Calculations on a complex of yttrium replacing hafnium and scandium replacing hafnium in monoclinic HfO2 [P21/c, No. 14] (charge -1, spin 1/2, about C1 symmetry, nucleus: Y with 7 O at 2.18 to 2.37 Å, part of the defect, 3.63 Å from the atom with the most spin) with PBEsol on HSE06 geometries (remark: this charge is never the stable one) yield a ∫(ρ↑ − ρ↓) dV over the atom's Voronoi cell of -0.001 electrons.

Calculations on a complex of substitutional tellurium and substitutional gallium in diamond cubic Si [Fd-3m, No. 227] (charge 0, spin 1/2, about C3v symmetry, nucleus: Si with 4 Si at 2.36 Å, 4.48 Å from the atom with the most spin, mean of 3 alike, the lower in isotropic coupling's size of 2 such) with PBEsol on HSE06 geometries (remark: the cell is far too small for this state; sensitive to the k-mesh) yield a ∫(ρ↑ − ρ↓) dV over the atom's Voronoi cell of 0.002 electrons.

With DD-PBE0 on HSE06 geometries, we obtain for a complex of interstitial copper and magnesium replacing silicon in low quartz (SiO2) (charge +2, spin 3/2, about C1 symmetry, nucleus: Cu with 3 O at 1.85 to 1.94 Å, part of the defect, 3.95 Å from the atom with the most spin) a ∫(ρ↑ − ρ↓) dV over the atom's Voronoi cell of 0.844 electrons.

Calculations on Ga on Sn's site next to a vacancy of O in rutile SnO2 [P42/mnm] (charge +2, spin 1/2, about Cs symmetry, nucleus: Sn with 6 O at 2.02 to 2.20 Å, 2.2 Å from the atom with the most spin) with HSE yield a ∫(ρ↑ − ρ↓) dV over the atom's Voronoi cell of -0.006 electrons, a spin-up minus spin-down s occupation in the atom's PAW sphere of -0.003 electrons, a N_p↑ − N_p↓ in the atom's PAW sphere of -0.006 electrons, an atomic d spin population ρ_d (PAW sphere) of -0.003 electrons and a f-electron spin density integrated over the atomic PAW sphere of 0.001 electrons.